Calculated properties

compound & symmetry & theory & result \\
\hline
Ra$_{2}$YCo$_{3}$O$_{7}$ & P2/m & r2SCAN+U & plasma frequency 2.12 eV; rms Fermi velocity 5.98 ×10⁵ m/s; resistivity times mean free path 65.5 ×10⁻¹⁶ Ω m²; lowest plasma frequency 0.07 eV; highest plasma frequency 3.05 eV; resistivity times mean free path along best axis 31.8 ×10⁻¹⁶ Ω m² \\
Cr$_{3}$Zn$_{2}$N & P4$_{1}$32 & HSE06 & calculated band gap 0.0 eV \\
Y$_{3}$Ir$_{3}$Si & C2/m & r2SCAN & states at Fermi level with spin-orbit coupling 0.47 per eV per atom; cohesive energy with spin-orbit coupling 6.09 eV/atom \\
K$_{6}$TlBr$_{8}$ & P-31m & r2SCAN+rVV10 & hole mass (in the ab plane) 32 m_e \\
Bi$_{4}$O$_{5}$Br$_{2}$ & P2$_{1}$ & r2SCAN & electron density of states mass 0.70 m_e; effective density of conduction states at 300 K 1.5e+19 per cm³; distance to the next conduction band 0.17 eV; hole mass 9.6 m_e; hole density of states mass 12 m_e; effective density of valence states at 300 K 1.1e+21 per cm³ \\
Li$_{6}$Gd$_{2}$UN$_{6}$ & P-31m & r2SCAN & hole mass (in the ab plane) 2.0 m_e; hole mass (along c) 0.76 m_e \\
SrCu$_{3}$Ti$_{4}$O$_{12}$ & Im-3 & r2SCAN & gap slope with pressure -0.4 meV/GPa; calculated gap slope with log volume 0.09 eV; calculated least direct gap slope with log volume 0.19 eV; log moment slope with log volume 0.22; hydrostatic bulk modulus 225 GPa \\
CaSn5 & Cmmm & r2SCAN & mean Bader basin volume (Ca) 15.0 Å³; mean Bader basin volume (Sn) 30.4 Å³ \\
Ni$_{6}$SbSe$_{2}$ & I4mm & r2SCAN & calculated band gap 0.0 eV \\
RbCeNiF$_{6}$ & P-31c & r2SCAN+U & net magnetic moment 0.3 μB per atom \\
C12H13CdNO6S2 & P21 & r2SCAN+rVV10 & bulk modulus 15 GPa \\
AgCu$_{2}$SiSe$_{4}$ & I-42m & r2SCAN & shear modulus 18.2 GPa; Young's modulus 50.1 GPa; Poisson ratio 0.38; density 5.49 g/cm³; hydrostatic bulk modulus 67.4 GPa; universal anisotropy index 1.4 \\
Ca4PdO6 & R-3c & r2SCAN & gap slope with pressure 6.2 meV/GPa; calculated gap slope with log volume -0.74 eV; calculated least direct gap slope with log volume -0.74 eV; hydrostatic bulk modulus 119 GPa \\
C30H24MnN4O8 & P-1 & HSE06 & calculated band gap 2.5 eV \\
Dy$_{6}$NiCl$_{10}$ & P-1 & r2SCAN+rVV10 & electrons per atom (filled shells, Dy 5d) 1.8; band centre from the valence band top (filled shells, Dy 5d) -3.15 eV; electrons per atom (filled shells, Ni 3d) 8.6; band centre from the valence band top (filled shells, Ni 3d) -2.62 eV; electrons per atom (filled shells, Cl 3p) 5.4; band centre from the valence band top (filled shells, Cl 3p) -5.84 eV \\
La$_{2}$TiRh$_{4}$Si$_{3}$ & P-4m2 & r2SCAN & mean interband ε2 from 800 to 2500 nm 34 \\
Y2Pt4In3Si & P-4m2 & r2SCAN & interband ε2 (3 eV) 11; interband ε2 (5 eV) 7.2 \\
Ba2LaVO6 & Fm-3m & r2SCAN & field gradient Vzz (Ba) 0.00 ×10²¹ V/m²; field gradient Vzz (La) 0.00 ×10²¹ V/m²; field gradient Vzz (V) 0.00 ×10²¹ V/m²; field gradient Vzz (O) 0.37 ×10²¹ V/m²; field gradient's asymmetry (O) 0.00; quadrupole coupling size (O) 0.228 MHz \\
Eu$_{2}$In & Pnma & r2SCAN & nearest neighbours (Eu–In) 3.31 Å \\
EuPtSb & Pnma & r2SCAN & shear modulus 43.4 GPa; Young's modulus 112 GPa; Poisson ratio 0.29; density 11.1 g/cm³; hydrostatic bulk modulus 89.2 GPa; universal anisotropy index 0.20 \\
NaV(SO$_{4}$)$_{2}$ & C2/m & r2SCAN+U & mean spins with what they induce (V) 2 μB \\
Mg$_{3}$Ir$_{2}$Cu & Cmmm & r2SCAN & states at the Fermi level per eV per atom of its element (Ir 5d) 0.29; states at the Fermi level per eV per atom of its element (Cu 3d) 0.046 \\
ScHf2N2 & Immm & r2SCAN & plasma frequency 4.35 eV; rms Fermi velocity 4.76 ×10⁵ m/s; resistivity times mean free path 13.5 ×10⁻¹⁶ Ω m²; lowest plasma frequency 3.60 eV; highest plasma frequency 5.05 eV; resistivity times mean free path along best axis 11.2 ×10⁻¹⁶ Ω m² \\
EuZn$_{2}$As$_{2}$ & P-3m1 & r2SCAN+U & mean spins with what they induce (Eu) 6.99 μB \\